DFT results

GFN1-xTB (tight binding) predicts that 3R-MoSSe (-3% (0001) biaxial strain) (remark: doubtful: it relaxed to a cell whose proportions differ from the given one's by over 8%) has a strain energy Es of 18.75 meV per atom and a mean in-plane stress σ∥ (positive = tensile) of -5.673 GPa.